DFT results

When the (110) surface of tetragonal Pt₅TiMg₄ (P4/mmm) (4.1 Å thick) is calculated with hybrid DFT (HSE06), the theoretical band gap is 0.00 eV.
We ran DFT (PBEsol) on orthorhombic AlHg₂CuTe₄ (Pmn2₁) and found that its volume is 30.6 Å³ per atom.
We ran hybrid DFT (HSE06) on a vanadium dopant on a Sn site in a sheet of Sn₂TiS₆ (12.5% V doping) and found that its ionization energy is 7.28 eV.
We ran PBEsol+DMFT on the (001) surface of monoclinic Au₆Pd₂Cr (C2/m) (12.1 Å thick) (remark: not the ground state) and found that its theoretical band gap is 0.00 eV.